Computed values

| formula | space group | functional | result |
|---|---|---|---|
| rhombohedral FrPaCl₆ | No. 166 | r2SCAN+rVV10 | avg. Bader vol. (Fr) 46.7 Å3; avg. Bader vol. (Pa) 17.4 Å3; avg. Bader vol. (Cl) 34.0 Å3 |
| Tl2BeSnF6 | P1 | HSE06 | theoretical lowest direct bandgap 4.15 eV; theoretical band gap with SOC 3.88 eV; theoretical minimum direct band gap with spin-orbit coupling 3.91 eV |
| cubic RbCoF₃ | No. 221 | HSE06 | theoretical VBM–CBM gap 5.11 eV |
| orthorhombic PtSiS | No. 61 | r2SCAN shifted to the HSE06 gap | theoretical absorption onset energy minus bandgap 0.27 eV; threshold energy for direct absorption of 10 per micrometer 2.32 eV; linear absorption coefficient (direct transitions, 589 nm) 1.7 per μm; ideal solar cell efficiency η (thickness L = 0.5 μm, direct absorption) 18.2 % |